First-principles data

Calculations on the (111) surface of Ba3SrS4 (P4/mmm) (ending in BaS over BaS and SrS, from the bulk band edges) with HSE06 yield a VBM depth below vacuum of 4.97 eV.

With r2SCAN with HSE06 band edges, we obtain for magnesium incorporated on the gallium sublattice (Mg_Ga) in CuZn₂GaS₄ (I4̄2m, No. 121) (optimal growth conditions for forming the defect) a defect formation energy ΔH_D,q (q = 0, E_F = E_V) of 1.31 eV and a defect formation energy ΔH_D,q (q = -1, E_F = E_V) of 1.42 eV.

Calculations on the ordered Ba₀.₂₅Sr₀.₇₅O(110) surface (Pm3̄m, No. 221) (a half-occupied layer of Sr₂O₂ termination above BaSrO₂, from the bulk band edges) with HSE06 yield a VBM depth below vacuum of 3.87 eV.

With r2SCAN+rVV10, we obtain for a random alloy of Hf0.75Zr0.25Se3 (P21/m) an E_f of -1.19 eV atom⁻¹.

Calculations on hydrogen at an interstitial site (Hᵢ) in CuGa₂AsS₂ (I4̄m2, No. 119) with r2SCAN with HSE06 band edges yield a (+/-) defect level above the top of the valence band of 1.02 eV and a (+/-) defect level below the bottom of the conduction band of 0.15 eV.

With DD-RSH-CAM, we obtain for magnesium incorporated on the yttrium sublattice (Mg_Y) in scheelite yttrium orthoniobate a (2+/+) defect level above the top of the valence band of 1.63 eV, a (2+/+) defect level below the bottom of the conduction band of 5.00 eV, a (+/-) defect level above the top of the valence band of 1.94 eV and a (+/-) defect level below the bottom of the conduction band of 4.69 eV.

Calculations on silicon incorporated on the aluminum sublattice (Si_Al) in AlSnSbO₆ (P3̄1c, No. 163) (optimal growth conditions for forming the defect) with r2SCAN with HSE06 band edges (remark: further charges may be stable) yield a defect formation energy ΔH_D,q (q = +1, E_F = E_V) of -1.98 eV and a defect formation energy ΔH_D,q (q = 0, E_F = E_V) of 1.56 eV.

With CCSD(T) embedded in RPA+, we obtain for Hᵢ migration in zinc-blende ZnS (1+ charge state) (remark: this method missed its lab check) a migration energy barrier for 3D percolation of 0.68 eV.